Calculated properties

At the r2SCAN+rVV10 level, tetragonal BaTiO3(100) on cubic SrTiO3(100) shows a work of separation of 2.75 J/m2 and a minimum atom–atom distance between film and substrate of 2.02 angstrom.
At the r2SCAN+rVV10 level, P63/mmc WS2(0001) on P63/mmc MoSe2(0001) shows a work of separation of 0.36 J/m2, a minimum atom–atom distance between film and substrate of 3.67 angstrom and an interfacial dipole energy of 0.04 eV.
According to r2SCAN+rVV10, CaO(110) with a Nb(110) overlayer (remark: this method failed a lab check: a work of adhesion's change between two substrates) has a work of separation of 2.17 J/m2, a work of adhesion W_ad (at most 2γ_metal) of 2.17 J/m2 and a wetting angle θ of 97 °.
At the r2SCAN+rVV10 level, hexagonal BN(0001) on orthorhombic AlGaN2(010) [wurtzite (10-10)] shows a work of separation of 0.44 J/m2, a minimum atom–atom distance between film and substrate of 1.69 angstrom and an interfacial dipole energy of 0.04 eV.
At the r2SCAN+rVV10 level, orthorhombic AlInN2(100) [wurtzite (11-20)] on cubic AlAs(110) shows a work of separation of 1.57 J/m2, a minimum atom–atom distance between film and substrate of 1.86 angstrom and an interfacial dipole energy of -0.72 eV.
According to r2SCAN+rVV10, hexagonal Ta2GaC(0001) on cubic YPt3(111) has a work of separation of 4.68 J/m2, a minimum atom–atom distance between film and substrate of 2.54 angstrom and a contact potential difference V_CPD of 0.59 eV.
According to r2SCAN+rVV10, Fd-3m PrMg2(100) on Fm-3m VN(100) has a work of separation of 1.51 J/m2, a minimum atom–atom distance between film and substrate of 2.21 angstrom and a contact potential difference V_CPD of -0.69 eV.
According to r2SCAN+rVV10, MoO2(010) with a Ru(0001) overlayer has a work of separation of 2.31 J/m2, a work of adhesion W_ad (at most 2γ_metal) of 2.31 J/m2, a wetting angle θ of 107 ° and an interfacial spacing d of 1.66 angstrom.